CoH3Pb (space group Cmcm), under 1 GPa pressure by rVV10 => longest Co–X distance (X = first-shell neighbor) 1.648 Å, relative volume change -2.738 %
CoHf3Ni2P3 (space group Amm2) by PBE => crystal density 10.57 g/cm^3, mean nearest-neighbour (NN) spacing 2.428 Å, lattice constant a 3.716 Å, cell length b 10.96 Å, cell length c 6.206 Å, average of the 11 shortest interatomic distances from the Hf site 2.768 Å
Ag2AlLi (space group P4/mmm) by r2SCAN => electronic density of states near the Fermi level (within about 0.2 eV) 0.236 states/eV per atom, average band velocity magnitude at EF 12.85 10⁵ m/s
ordered WGe0.5Si1.5 (space group Cmmm), [100] axis strained uniaxially by -2% by SevenNet-0 (machine-learned potential) => lowest optical phonon frequency at Γ (imaginary shown as negative) 69.37 cm-1
GaPO4 (space group I-4) by GLLB-SC => CBM effective mass 0.61 m0
ordered Ge1.5Si1.5N4 (space group Pm), +3% [100] uniaxial strain, lateral dimensions fixed by PBE => CBM effective mass 0.35 m0
Ga2MgO6Si (space group P-6m2), under 1.5 GPa pressure by PBE => lattice constant a 3.181 Å, cell length c 11.77 Å, crystal density 4.635 g/cm^3, mean nearest-neighbour (NN) spacing 1.832 Å, minimum distance from Ga to its nearest neighbors 1.942 Å, longest Ga–X distance (X = first-shell neighbor) 1.942 Å
NaLiNiF4 (space group P4122) by PBE+U => lattice constant a 6.254 Å, cell length c 8.784 Å